First-principles data

formula & space group & system & functional & remark & result \\
\hline
TaNbP2 & Cm & neutral P vacancy (site 2 of 6), 36-atom cell, from the pure elements & r²SCAN & - & energy of formation 4.46 eV \\
Ga$_2$TeSe & P6$_3$mc & 2D form, 3 layers & r2SCAN+D3(BJ) & doubtful & ionization energy 4.66 eV \\
NbSeTe & P6$_3$mc & 2D form, 5 layers & rev-vdW-DF2 & - & cleavage energy E$_{cl}$ 0.42 J m-2 \\
chalcopyrite ZGP & I$\bar{4}$2d & Vac$_{\mathrm{P}}^{0}$ center, 32-atom cell & BLYP & doubtful: the moment doesn't fit the electron count, so bands are partly filled on this k-mesh & net spin magnetization integrated over the cell 0.529 μ_B; max. atomic spin moment m$_s$ 0.087 μ_B \\
wurtzite aluminum nitride(10$\bar{1}$0) & - & 5.4 Å film & PBE & - & mean nearest-neighbour distance 1.801 Å; extent of the slab's atomic coordinates along the surface normal 3.516 Å; minimum nearest-neighbour distance 1.778 Å \\
KHg2 & Imma & (100) surface, 10.2 Å film & r2SCAN+SOC & doubtful: it includes the strain energy of another functional's geometry & surface energy per unit area 0.33 J m-2 \\
MnV & Pm-3m & (110) surface, 6.0 Å film & PBEsol & doubtful & mean nearest-neighbour distance 2.409 Å; extent of the slab's atomic coordinates along the surface normal 3.990 Å; minimum nearest-neighbour distance 2.371 Å \\
melonite (nickel ditelluride) & - & (10$\bar{1}$0) face, 13.3 Å film & PBE & doubtful & DOS near E$_F$ (about ±0.2 eV) 0.594 states/eV per atom \\